Simulation summary

1. rock salt CsI, (001) biaxial strain, ε = +3%: PBE+D3(BJ)+SOC CBM effective mass 0.34 m_0; vs experiment: unstrained CsI (CsCl type, Pm-3m): electron mass 0.42 m_e (band mass, not polaron mass)
2. KBaZrNbO₆ (F-43m, No. 216), (001) biaxial strain, ε = +0.8%: SCAN CBM effective mass 0.52 m_0
3. Li₄Cl₃Br (C2/m, No. 12), (010) biaxial strain, ε = -1.2%: DFT-PBE CBM effective mass 0.40 m_0
4. In₄YSc₃N₈ (P3m1, No. 156), (11-20) biaxial strain, ε = -1%: DFT (r2SCAN) CBM effective mass 0.22 m_0
5. SbCl₃ (R-3, No. 148), under 1 GPa pressure: rSCAN (remark: doubtful) CBM effective mass 1.54 m_0
6. Sc₂GaB₃N₆ (Cm, No. 8): DFT-PBEsol (remark: doubtful) CBM effective mass 0.72 m_0
7. AlB₅N₆ (P-62m, No. 189), ε = +3% along [1-100], all other strain components zero: r2SCAN+D3(BJ) (remark: doubtful) CBM effective mass 0.75 m_0
8. ScLaBiAlO₆ (R3, No. 146): DFT-PBE CBM effective mass 1.78 m_0
9. MgInAlO₄ (Imma, No. 74), ε_[001] = +1%, uniaxial: DFT-PBEsol CBM effective mass 0.30 m_0
10. MgZn₂S₃ (Pmn2₁, No. 31), at the lattice parameters of MgCd₂S₃: DFT (LDA) CBM effective mass 0.17 m_0
11. HgZnSeTe (P3m1): mBJ CBM effective mass 0.09 m_0
12. Mg₃Cd₄HgSe₈ (Pm, No. 6), +2% biaxial strain in (010), no Poisson relaxation: DFT (LDA) CBM effective mass 0.08 m_0
13. Sn₉Ge₃O₁₆ (C222, No. 21): PW91 CBM effective mass 0.32 m_0
14. Li₅F₃Cl₂ (R-3m, No. 166): DFT-PBEsol CBM effective mass 0.72 m_0
15. KF (Fm-3m), at 7.5 GPa: DFT-PBEsol CBM effective mass 0.52 m_0
16. NaLiBi2O6 (R3): DFT-PBE CBM effective mass 0.40 m_0
17. GeSi₂O₆ (C222, No. 21), under 9 GPa pressure: DFT (LDA) CBM effective mass 0.93 m_0
18. Sn₄S₅Se₃ (P3m1, No. 156), +2.4% biaxial strain in (0001), no Poisson relaxation: PBE+D3(BJ) CBM effective mass 0.36 m_0
19. TiGeN₂O (Cc, No. 9), strained +0.75% in shear between [001] and [100]: GLLB-SC (remark: doubtful) CBM effective mass 2.34 m_0
20. PbZrO3 (Pm-3m), on the lattice of PbTiO3: DFT-PBE CBM effective mass 0.25 m_0
21. Sn2WSiO8 (R3m): DFT (r2SCAN) CBM effective mass 0.70 m_0
22. Li2CuClBr2 (P3m1): DFT (LDA) CBM effective mass 0.35 m_0
23. Tl₂TeCl₆ (Fm-3m, No. 225), ε_[001] = +2%, uniaxial: DFT (LDA) CBM effective mass 0.43 m_0
24. Ge₂NBr (Pmn2₁, No. 31): GLLB-SC CBM effective mass 0.31 m_0
25. Y₂Si₂O₇ (Fd-3m, No. 227), under 6 GPa pressure: DFT-PBEsol CBM effective mass 1.19 m_0
26. In₂GeSiO₇ (Cm, No. 8): DFT (LDA) CBM effective mass 0.29 m_0
27. Sr₂HfTiO₆ (P4/mmm, No. 123): revTPSS (remark: doubtful) CBM effective mass 0.66 m_0
28. Al₃As₂Sb (I-4m2, No. 119), ε_[001] = -1.5%, uniaxial: AM05 (remark: doubtful) CBM effective mass 0.35 m_0
29. SnGe₃O₈ (R-3, No. 148): TPSS CBM effective mass 0.16 m_0
30. SnSiO4 (P-3m1): DFT-PBE CBM effective mass 0.43 m_0
31. Mg3ZnO4 (Pm-3m): revPBE+U+D4 CBM effective mass 0.28 m_0
32. beta-Si₃N₄: GLLB-SC CBM effective mass 0.42 m_0; vs experiment: Si3N4 (amorphous): electron mass 0.5 m_e (film, approximate value)